Compound, System, Theory, Remark, Work function φ [eV]
In₆SSe₂Te₆, free-standing 2D crystal, PBEsol, doubtful, 5.2
ZrSnS₂Se₂, free-standing 2D crystal, optB88-vdW, -, 6.1